DFT results

Crystal, Symmetry, Case, Method, Remark, Result
KRhTe2 (potassium rhodium telluride), #160, "(11-20) surface plane, 6.1 Å thick film", HSE06, -, E_vac − E_VBM 3.65 eV
BaOsF6 (barium osmium fluoride), #148, -, HSE06, doubtful: it includes the strain energy of another functional's geometry, formation energy -2.72 eV atom⁻¹
HfTiZr2Se2O10, Cm, -, EV93, doubtful, hole effective mass (harmonic mean over directions) 0.564 mₑ
Au-Ag-Sn compound AuAgSn2, #11, "(010) surface plane, 4.3 Å thick film", WC, doubtful: it includes the strain energy of another functional's geometry, surface energy per unit area 0.65 J m-2
MoCo2Pt, -, "(100) film, about 7 Å thick", PBEsol+DMFT, -, largest long-lived d-shell local moment in the paramagnetic state 0.721 μ_B; largest unscreened (instantaneous) d-shell local moment 1.849 μ_B; effective mass enhancement 1.715
Ti-V-Ir compound TiV2Ir, #216, "chromium dopant on a vanadium site (next to 4 Ti and 4 V), 1/16 substitution", SevenNet-l3i5 (machine-learned potential), -, substitution energy -0.24 eV
FeCo3Al2, P4/mmm, "neutral Co vacancy (14-fold site), 24-atom cell", PBEsol, -, electronic density of states near the Fermi level (within about 0.4 eV) 0.479 states/eV per atom; spin polarisation near the Fermi level -8.66 %; total spin magnetic moment of the cell 17.8 μ_B; largest local spin magnetic moment μ_spin 2.783 μ_B
Mg-Ag-Cu compound MgAgCu2, #119, "(100) surface plane, 7.7 Å thick film", r²SCAN+D4, -, surface energy per unit area 1.37 J m-2
Zr6RhSb2 (zirconium rhodium antimonide), #157, -, r2SCAN, -, a 7.870 Å; cell length c 3.656 Å
BiGe2SbSe5, #8, "neutral bismuth antisite on the antimony site, vs. pure elements, 36 atoms/cell", PET-OMat-S (machine-learned potential), -, defect formation enthalpy ΔHf -0.23 eV
RbTiSe2 (rubidium titanium selenide), #15, "(001) surface plane, 11.0 Å thick film", LDA, -, total magnetic moment per atom 0.25 Bohr magnetons per atom
BaSr3O8 (barium strontium oxide), #71, -, r²SCAN+D3(BJ), doubtful: the cell and its end members may not have kept one structure, "energy of mixing ΔE_mix (reference states: BaO2 and SrO2, both in space group I4/mmm) 18.08 meV atom⁻¹"